Computed values

DFT (r2SCAN) gives Mo13C10 (space group Pmm2) (no spin) a ΔE_f of -0.02 eV per atom. DFT (r2SCAN) gives Y(SeH)Se (space group No. 31) a ΔE_f of -1.35 eV per atom.